Bi3AsSb4Se6Te6 [No. 6] by PBEsol+D3(BJ) (remark: doubtful: it includes the strain energy of another functional's geometry) → alloy formation enthalpy from the Cm parent compounds Bi2Sb2Se3Te3 and As2Sb2Se3Te3 10.32 meV/atom